First-principles data

NiMo₂ (I4/mcm) by EAM (force field) => elastic constant C44 131.2 GPa, Poisson's ratio (Voigt–Reuss–Hill average) 0.280, polycrystalline longitudinal elastic wave velocity vl 6.548 km s⁻¹, transverse acoustic velocity vT in polycrystalline form 3.620 km s⁻¹, ΘD (elastic) 496.0 K
MgHgGePbP₄ (I-4) by MACE-MPA-0 (machine-learned potential) => elastic constant C44 20.30 GPa, maximum phonon frequency at Γ (simulation cell) 324.2 1/cm, alloy formation enthalpy from the I-4 parent compounds Hg₂GePbP₄ and Mg₂GePbP₄ -2.080 meV atom⁻¹, Poisson's ratio (Voigt–Reuss–Hill average) 0.371, polycrystalline longitudinal elastic wave velocity vl 3.974 km s⁻¹, transverse acoustic velocity vT in polycrystalline form 1.799 km s⁻¹